Computed values

We ran r2SCAN+rVV10 on a single N atom adsorbed on Ta(100) and found that its d(ad–Ta), shortest, most stable site is 2.18 Å, its Δz from the clean surface's topmost atom, at the most stable binding site is 0.55 Å, its Bader charge at the preferred adsorption site is -1.72 e and its adatom local spin magnetic moment, magnitude, by Hirshfeld analysis at the energetically most favorable site is 0.00 μ_B.